Simulation summary

1. β-Ga2O3, As_i, charge state +5: PBEsol (partly with r2SCAN force constants) + T-matrix (remark: not checked against measurements; the defect's scattering is probably a little low; a charged defect's resonance can depend on the cell's size) f_res,min from the phonon scattering phase shifts, sharp or broad resonance 2.1 THz
2. F-covered AlN(0001) (3 F per 4 topmost Al), O atom (bonded to H and C, and to Al of the surface; donating an H bond to F) of intact adsorbed acetic acid, surface coverage 1.00 nm⁻²: PBEsol ΔSCF on r2SCAN+rVV10 geometries (remark: not checked against measurements; the slab has an unscreened polarization field; a bond of the surface opens) O 1s CLS vs. gaseous AcOH (O site bonded to H and C) 1.06 eV
3. a single F adatom on bare InAs(110): transition-state theory on HSE06//r2SCAN+rVV10 (remark: the same calculation in r2SCAN+rVV10 missed its lab check on barriers; the program warned about an electronic state; the prefactor is assumed, and may be tenfold off) rate constant k_hop(25 °C) per path, easiest direction 3700 s⁻¹, rate constant k_hop(100 °C) per path, easiest direction 330000 s⁻¹, rate constant k_hop(250 °C) per path, easiest direction 6e+07 s⁻¹, rate constant k_hop(400 °C) per path, easiest direction 1.1e+09 s⁻¹
4. Si–Si scission by NH2O⁻(aq) at SiH-Si in a Si(111) cluster model (corner site, H-terminated Si10 cage), 3 additional explicit water molecules, 1 M etchant, associative mechanism: ωB97M-V/SMD//B3LYP-D4 (remark: this method missed its lab check; no saddle was found, so a constrained structure stands in for it) electronic energy of TS2 (Si–Si bond cleavage) relative to separated reactants -12.1 kJ/mol
5. 3C-SiC (space group F-43m), Na_Si, uncharged, 3 unpaired e⁻: r2SCAN + T-matrix (remark: not checked against measurements; leaves out scattering by the defect's spin or reorientation; the change in the bonds probably reaches beyond the atoms calculated) f_res,min from the phonon scattering phase shifts, sharp or broad resonance 5.2 THz
6. O vacancy with added 2 Cl near the interface of SiO2 on Si(001) (model 2), 0.8 Å from interface 1 on the Si side: hybrid DFT (HSE06) (remark: one site in one model; includes a wider rearrangement of the stack; not checked against measurements) energy of the passivation reaction with respect to free Cl2 molecules, for a Fermi level at the center of the Si bandgap (negative values exothermic) -2.57 eV, passivation reaction energy (negative if exothermic) from 2 HCl, releasing H2 (Fermi level at mid-gap of Si) -0.61 eV
7. wurtzite-phase Ga0.67Sc0.33N (0001) layer between two grounded W-terminated WN (0001) contacts, film 8 cation planes thick, ordered alloy with zigzag chains of the rarer cation, NiAs-type WN electrodes strained to fit it, single polarization domain: LDA on r2SCAN+rVV10 geometries (remark: the same calculation in r2SCAN+rVV10 missed its lab check; an interface reacted; includes any change in the interface's bonding) n-type SBH difference between polarization states (away from minus toward the electrode) 0.02 eV
8. α-cristobalite SiO2(101) with a single-silanol density of 4.9 nm⁻², reaction O-SnMe3* + NH3 → O-SnMe2(NH2)* + CH4 (co-reactant's ligand exchange; following O-H* + SnMe4 → O-SnMe3* + CH4; the grafted Sn is bonded to one O of the surface), A_cell = 1.63 nm²: transition-state theory on HSE06-D3(BJ)//r2SCAN+rVV10 with a CCSD(T) cluster correction (remark: r2SCAN+rVV10 missed its lab check on barriers; a higher saddle may lie on the way) log10(r/s⁻¹) per free site from the gas at 1 Torr and 100 °C -15.2, log10(r/s⁻¹) per free site from the gas at 1 Torr and 200 °C -11.7, log10(r/s⁻¹) per free site from the gas at 1 Torr and 300 °C -9.3, log10(r/s⁻¹) per free site from the gas at 1 Torr and 400 °C -7.7, base-10 logarithm of the forward reaction rate constant (s⁻¹) from the adsorbed complex at 100 °C -12.5, base-10 logarithm of the forward reaction rate constant (s⁻¹) from the adsorbed complex at 200 °C -7.4
9. gaseous W(CO)5, name: pentacarbonyltungsten: binary-encounter-Bethe (BEB) theory on G0W0 levels//ωB97X-D3(BJ) (remark: not checked against measurements) maximum total electron ionization cross section σ_max 21.2 Å², E(σ_max) for electron-impact ionization 84 eV
10. amorphous oxide of In and Zn in the atomic ratio 1:3, In atom (bonded to 5 O; to 6 O without the defect; 2.73 Å from the defect) at an O vacancy (charge +2; the missing O was bonded to 3 In and 1 Zn; nearest metals In at 2.0 Å, Zn at 2.3 Å, In at 2.4 Å, In at 2.7 Å and In at 3.5 Å): DFT (r2SCAN) (remark: not checked against measurements; a learned potential made the glass; includes a lasting rearrangement of the glass; without the cell's charged background, about 0.2 eV higher per unit of positive charge; with the core hole its sign may differ) In 1s XPS binding energy shift (initial-state approximation) referenced to the mean of all In sites in the defect-free film 0.03 eV, In 1s binding energy shift without final-state effects, relative to the same atom in the absence of the defect 0.04 eV
11. Al3Zr (space group I4/mmm), randomly located fluorine interstitial defects (F_i), D0_23 structure, 5.8 defects per 100 lattice sites: DFT-PBEsol typical nearest-neighbour F–F separation 2.67 angstrom, typical distance d(F–Zr) to the closest Zr atom 2.26 angstrom, typical distance d(F–Al) to the closest Al atom 1.86 angstrom, typical nearest-neighbour Zr–Zr separation 4.00 angstrom, typical distance d(Zr–Al) to the closest Al atom 2.83 angstrom, typical nearest-neighbour Al–Al separation 2.81 angstrom
12. α-quartz GeO2 (space group P3121), Mg_Ge, spin-polarized, total moment 1 μB at charge state +1 and 0 μB at charge state 0: DFT (r2SCAN) (remark: it has rearranged away from the named sites; the same atoms are lower as another defect; such values missed their lab check) FWHM at 0 K of the luminescence from electron capture by a centre of charge +1 0.48 eV